rev-vdW-DF2 run on CH3CNCH2* on Al/Cu-terminated θ-CuAl2(101) finished: adsorbate C–C bond length = 1.50 Å